DFT results

Fe2Ga2S5 (P63/mmc) was studied in r²SCAN+SOC (remark: not the ground state), where its DOS within ~0.4 eV of E<sub>F</sub> equals 0.493 states/eV per atom, its maximum site-projected spin moment equals 3.545 μ_B and its largest magnitude of the atomic orbital moment μ<sub>L</sub> equals 0.089 μ_B.
Within r²SCAN, the (010) surface of AuBi (Fddd) (9.1 Å film) is found to have a surface formation energy of 0.54 J m⁻².
A neutral S vacancy (site 2 of 3) in PbCd5S3Te3 (Cm) (36-atom cell, from the pure elements) was studied in r²SCAN, where its defect formation enthalpy ΔH<sub>f</sub> equals 3.25 eV.
Within BEEF-vdW, As-site Se (SeAs) (site 2 of 2) in As<sub>2</sub>Ba<sub>2</sub>Ge (P2<sub>1</sub>/c) (1 out of 16) is found to have a total magnetization of the cell of 1.001 μ_B and a maximum site-projected spin moment of 0.100 μ_B.
Co<sub>3</sub>FeMn<sub>2</sub>Pt<sub>4</sub> (Amm2) was studied in r²SCAN, where its E<sub>f</sub> equals -0.24 eV/atom.
Within HISS, O-site S (SO) (site 5 of 8) in O<sub>8</sub>Se<sub>2</sub>SrU (P-1) (1 out of 16) is found to have a calculated widest DOS gap near the Fermi level E<sub>F</sub> of 4.349 eV and a calculated gap between the highest occupied and lowest unoccupied levels of 4.349 eV.
Ca<sub>2</sub>MoO<sub>6</sub>Sc (C2/m) was studied in GGA-PBEsol, where its bulk modulus K equals 164 GPa.
Y2PdGa (P4/mmm) was studied in GGA-PBEsol, where its Θ<sub>D</sub> (elastic) equals 264.8 K.
The (11-20) surface of CdInPS (R3m) (4.1 Å film) was studied in AM05, where its ionization energy equals 5.66 eV.
Within BLYP, the (0001) surface of Fe3Al (P63/mmc) (10.3 Å film) (remark: doubtful: it includes the strain energy of another functional's geometry) is found to have a surface formation energy of 1.39 J m⁻².
Within HSE06, the (100) surface of Zr3TiN4 (I4/mmm) (9.0 Å film) (remark: doubtful: it includes the strain energy of another functional's geometry) is found to have a surface formation energy of 1.48 J m⁻².
A (10-10)-oriented surface of In<sub>2</sub>La<sub>3</sub>Zn (P-3m1) (film thickness 9.4 Å) was studied in r²SCAN, where its mean NN distance equals 3.222 Å, its slab thickness between the outermost nuclei equals 7.554 Å and its smallest interatomic separation equals 3.162 Å.
Neutral Zn on the Cu site (ZnCu) (site 1 of 3) in Cu<sub>2</sub>Sc<sub>3</sub>Zn (P-3m1) (supercell of 36 atoms) was studied in r²SCAN, where its DOS within ~0.4 eV of E<sub>F</sub> equals 0.732 states/eV per atom.
Within GGA-PBEsol, a (0001)-oriented surface of D019 SnTi<sub>3</sub> (film thickness 4.7 Å) is found to have a calculated energy band gap of 0.00 eV.
S-site Sb (SbS) in AgCuHgS<sub>4</sub>Si (I-4) (1 out of 16) was studied in HSE06 (remark: doubtful: a missing or small moment may come from starting with too little spin, or none), where its calculated widest DOS gap near the Fermi level E<sub>F</sub> equals 0.226 eV, its calculated gap between the highest occupied and lowest unoccupied levels equals 0.000 eV, its total magnetization of the cell equals 0.000 μ_B and its maximum site-projected spin moment equals 0.000 μ_B.
La<sub>2</sub>Mg<sub>3</sub>Sr (P4/mmm) was studied in MACE-MPA-0 (machine-learned potential), where its frequency of the lowest Γ-point optical mode (negative values denote imaginary frequencies) equals 60.33 1/cm.